First-principles data

PBE gives LaYAl<sub>2</sub>O<sub>6</sub> in #123 a length of lattice vector a of 5.327 Å, a c-axis lattice parameter of 3.757 Å, a density ρ of 5.884 g/cm³ and an average nearest-neighbor distance of 2.035 Å.